Calculated properties

AlInTlAgF6 in F-43m, cubic by PET-MAD-S 1.6 (machine-learned potential) (remark: doubtful: the cell and its end members may not have kept one structure) -> ΔE_mix vs. Fm-3m AgTl2AlF6 and Fm-3m AgIn2AlF6 -0.058 meV/atom